Calculated properties

The H_i–V_O complex in zircon-type ZrSiO4 (charge +1, atom: Zr with 7 O at 2.04 to 2.28 Å and 1 H at 2.34 Å, 2.3 Å from the defect) was studied in r2SCAN ΔSCF (remark: such values missed their lab check, which had only other elements; the H fills the vacancy), where its core-level Zr 3d binding-energy shift (relative to the perfect crystal) equals 0.46 eV, its initial-state part of the Zr 3d shift (relative to the perfect crystal) equals 0.53 eV and its final-state (screening) part of the Zr 3d shift (relative to the perfect crystal) equals -0.07 eV.

Within r2SCAN ΔSCF on HSE06 geometries, a Zr atom (bonded to 1 H at 1.88 Å and 8 O at 2.11 to 2.62 Å; bonded to the added H; 4.0 Å into the orthorhombic Hf0.5Zr0.5O2 from the interface) at interstitial H (charge -1; 4.2 Å into the orthorhombic Hf0.5Zr0.5O2 from the interface) in a stack of orthorhombic Hf0.5Zr0.5O2(100) on amorphous SiO2 (remark: atoms' shifts narrowly missed their lab check; one small model of the interface; the alloy is an ordered stand-in) is found to have a core-level Zr 3d binding-energy shift (relative to the same atom without the defect) of -0.55 eV.

Within r2SCAN ΔSCF, Sr on Zr's site next to a vacancy of O in monoclinic ZrO2 (space group P21/c) (charge 0, on the O site with 3 Zr at 2.05 to 2.16 Å, atom: Zr with 6 O at 2.04 to 2.16 Å, 2.3 Å from the defect) (remark: such values missed their lab check, which had only other elements) is found to have a core-level Zr 3d binding-energy shift (relative to the perfect crystal) of 0.22 eV, an initial-state part of the Zr 3d shift (relative to the perfect crystal) of 0.20 eV and a final-state (screening) part of the Zr 3d shift (relative to the perfect crystal) of 0.02 eV.

Within HSE06 ΔSCF on r2SCAN geometries, the Zr_Hf–Ba_Hf complex in m-hafnium oxide (charge -2, atom: Zr with 7 O at 1.93 to 2.28 Å, part of the defect) (remark: such values missed their lab check, which had only other elements) is found to have a core-level Zr 3d binding-energy shift (relative to Zr on Hf's site at charge 0) of -0.66 eV.